crystal	space group	case	theory	remark	result
Ag₂GeTe₂Se	#36	-	r2SCAN+rVV10	-	volume 28.8 Å^3/atom
lithium triniobate	#15	electrons as charge carriers	r2SCAN + SOC	-	maximum power factor divided by relaxation time at 300 K 11 ×10¹⁰ W/(m K² s); maximum power factor divided by relaxation time at 600 K 21 ×10¹⁰ W/(m K² s); maximum power factor divided by relaxation time at 900 K 25 ×10¹⁰ W/(m K² s)
Mg₂Mn₃O₈	#12	for T = 600 K	r2SCAN+U	-	single-grain lattice thermal conductivity κl (a axis, 100 nm grain) 4.5 W/m-K; κL along b in a single 100 nm grain 7.1 W/m-K; intragranular κ_lat along the c axis (grain size 100 nm) 7.8 W/m-K
Janus SnSeS	-	positive charge carriers (holes)	HSE06 + SOC	-	S (300 K, doping 1e+18 cm⁻³) 533 μV K⁻¹; S (300 K, doping 1e+19 cm⁻³) 340 μV K⁻¹; S (300 K, doping 1e+20 cm⁻³) 180 μV K⁻¹; S (300 K, doping 1e+21 cm⁻³) 73 μV K⁻¹
CaNbO4	P-1	electrons	HSE06 + SOC	-	S (300 K, doping 1e+18 cm⁻³) -678 μV K⁻¹; S (300 K, doping 1e+19 cm⁻³) -480 μV K⁻¹; S (300 K, doping 1e+20 cm⁻³) -284 μV K⁻¹; S (300 K, doping 1e+21 cm⁻³) -106 μV K⁻¹
BaCO3	Pmmn	holes	HSE06 + SOC	-	S (600 K, doping 1e+18 cm⁻³) 755 μV K⁻¹; S (600 K, doping 1e+19 cm⁻³) 557 μV K⁻¹; S (600 K, doping 1e+20 cm⁻³) 360 μV K⁻¹; S (600 K, doping 1e+21 cm⁻³) 176 μV K⁻¹
MnSb₂N₄H₈S₄	#15	-	r2SCAN+rVV10 and PBEsol+U	-	high-frequency relative permittivity 5.89; ionic permittivity 4.68; optical refractive index 2.43; birefringence δ 0.299; electronic zero-frequency reflectivity R(0) 0.173; electronic polarisability 36.8 Å³ per formula unit
ZnInGaTe₂Se₂	#1	-	r2SCAN+rVV10 and r2SCAN	-	Raman shift Δν̃ of the most intense peak 119 cm⁻¹; area percentage of the strongest Raman peak 40; absolute Raman efficiency of the dominant peak 5500 ×10⁻⁹ per cm per sr; total Raman efficiency S_tot 14000 ×10⁻⁹ per cm per sr; mean optical dielectric constant 7.80
KGd₂CuS₄	#63	-	DFT (r2SCAN)	without LO-TO splitting	highest Γ-point phonon frequency 326 cm⁻¹
hexagonal perovskite Ba₅Ta₄O₁₅	-	electrons as charge carriers	HSE06 + SOC	-	S (900 K, doping 1e+18 cm⁻³) -705 μV K⁻¹; S (900 K, doping 1e+19 cm⁻³) -507 μV K⁻¹; S (900 K, doping 1e+20 cm⁻³) -314 μV K⁻¹; S (900 K, doping 1e+21 cm⁻³) -150 μV K⁻¹
Ca3Ir4Si4	I-43m	-	PBEsol + SOC	-	superconducting gap Δ 0.38 meV; relative width of the superconducting gap distribution 26 %; London penetration length 130 nm; superconducting coherence length 71 nm; phonon-enhanced Sommerfeld coefficient 27 mJ/(K² mol of formula units); N(EF) for both spins 0.66 per eV per atom
SrGe₂O₅	#15	-	DFT (r2SCAN)	-	avg. on-site spring constant k of Sr 155 N/m; avg. on-site spring constant k of Ge 476 N/m; avg. on-site spring constant k of O 252 N/m
CsAgO	#139	-	r2SCAN+rVV10	-	highest phonon frequency ω_max 545 cm⁻¹; highest LO phonon frequency at Γ 545 cm⁻¹; average phonon frequency ⟨ω⟩ 180 cm⁻¹; Debye temperature from the mean lattice vibrational frequency 346 K; widest gap in the phonon density of states 162 cm⁻¹; zero-point vibrational energy (ZPVE) 33.5 meV per atom
Ba₃LaYS₆	#167	-	r2SCAN+rVV10	-	E_hull 0.0 meV per atom; crystal binding energy relative to isolated atoms 5.57 eV atom⁻¹; density 4.43 g/cm³
lithium permanganate	#63	-	DFT (r2SCAN)	-	square root of the a-axis mean-square displacement of Li at 298 K 0.146 Å; rms displacement of Li along the b axis at 298 K 0.137 Å; root mean square atomic displacement (Li, ∥ c, 298 K) 0.142 Å; square root of the a-axis mean-square displacement of Mn at 298 K 0.089 Å; rms displacement of Mn along the b axis at 298 K 0.097 Å; root mean square atomic displacement (Mn, ∥ c, 298 K) 0.107 Å
ZnGa₂TeO₆	#15	-	DFT (r2SCAN)	-	static k value 15.1